According to HSE12s, 2H-AuAlO2 in P63/mmc has a theoretical minimum vertical band gap of 2.748 eV.

According to DFT (LDA), Cu2SiS2Te in Imm2 has a theoretical minimum vertical band gap of 0.962 eV.